First-principles data

| compound | space group | system | theory | calculated E$_g$^dir [eV] |
|---|---|---|---|---|
| O$_6$Pb$_2$SnTi | P4/mmm | - | PBEsol | 2.193 |
| Cl$_5$Li$_2$Lu | I4/m | - | PBE | 4.947 |
| Al$_2$HfO$_6$Pb | I$\bar{4}$2m | 20 GPa | rVV10 | 3.091 |
| Al$_2$GaN$_4$Y | C2/m | under uniaxial strain of -0.5% in the [100] direction | PBEsol | 1.984 |